First-principles data

3C-silicon carbide, substitutional nickel impurity at the carbon site, charge-neutral / PBEsol (remark: from a small supercell, whose images affect the defect strongly; the force constants are rough) / on-site force constant of Ni along the softest direction: 11.9 eV/Å² / on-site IFC of Ni (intermediate axis): 16.9 eV/Å² / on-site force constant of Ni along the stiffest direction: 28.1 eV/Å²
C (carbon) (Fd3̄m, no. 227), nickel at a substitutional site, charge state -1, 3 unpaired electrons / r²SCAN / on-site IFC of Ni (isotropic): 37.2 eV/Å²